First-principles data

a-InGaZnO4 model prepared by cooling at 3 K/ps, Ga atom (neighbours O at 1.81, 1.86, 1.88 and 1.90 Å; H at 2.10 Å; nearest metal Zn at 2.97 Å; 2.1 Å from the defect) at interstitial H (charge 0; as H on metal; nearest metals Zn at 1.7 Å, Ga at 2.1 Å, Zn at 2.8 Å, Ga at 3.2 Å and In at 3.4 Å) by r2SCAN (remark: a learned potential made the glass; this method's Ga and In couplings were 30 to 70% too small in two measured radicals; the isotropic part lacks core polarization; this form is never the stable one in HSE06) → isotropic ⁶⁹Ga hyperfine coupling -99.0 MHz, principal ⁶⁹Ga hyperfine value (smallest in size) -95.0 MHz, principal ⁶⁹Ga hyperfine value (middle in size) -99.0 MHz, principal ⁶⁹Ga hyperfine value (largest in size) -101 MHz
amorphous Ga2O3 (a-Ga2O3), Ga atom (neighbours O at 1.86, 1.88, 1.89 and 1.92 Å; nearest metal Ga at 2.99 Å; 3.99 Å from the defect) at an O vacancy holding one H (charge 0; as H on metal; the missing O was bonded to 3 Ga; nearest metals Ga at 1.2 Å, Ga at 1.8 Å, Ga at 2.5 Å, Ga at 3.1 Å and Ga at 3.2 Å) by HSE06 on r²SCAN geometries (remark: not checked against measurements; a learned potential made the glass; this method's Ga and In couplings were 30 to 70% too small in two measured radicals; the isotropic part lacks core polarization; this form is never the stable one in HSE06) → isotropic ⁶⁹Ga hyperfine coupling 34.3 MHz, principal ⁶⁹Ga hyperfine value (smallest in size) 32.1 MHz, principal ⁶⁹Ga hyperfine value (middle in size) 33.0 MHz, principal ⁶⁹Ga hyperfine value (largest in size) 37.7 MHz
amorphous Ga-Zn-O with Ga:Zn = 5:1, Ga atom (neighbours O at 1.82, 1.84, 1.84 and 1.85 Å; nearest metal Ga at 2.80 Å; 4.08 Å from the defect) at an O vacancy (charge +1; the missing O was bonded to 3 Ga and 1 Zn; nearest metals Ga at 1.6 Å, Zn at 2.2 Å, Ga at 2.5 Å, Ga at 2.5 Å and Ga at 3.2 Å) by r2SCAN (remark: not checked against measurements; a learned potential made the glass; this method's Ga and In couplings were 30 to 70% too small in two measured radicals; the isotropic part lacks core polarization; this form is never the stable one in HSE06) → isotropic ⁶⁹Ga hyperfine coupling 153 MHz, principal ⁶⁹Ga hyperfine value (smallest in size) 148 MHz, principal ⁶⁹Ga hyperfine value (middle in size) 148 MHz, principal ⁶⁹Ga hyperfine value (largest in size) 162 MHz